Simulation summary

r2SCAN meta-GGA predicts that orthorhombic FePI (#31) (-1% uniaxial strain parallel to [010]) has a cell volume per atom of 18.1 Å^3/atom.
DFT (PBEsol) predicts that rhombohedral HfZr₄C₂N₃ (#166) has a cell volume per atom of 12.2 Å^3/atom.